CdCl2-type NiCl2 (space group R-3m), ion: Li, by: interstitial
functional: the learned potential PET-OMat (on structures that it relaxed and DFT didn't)
activation energy for interstitial lithium hopping from a machine-learning force field: 0.24 eV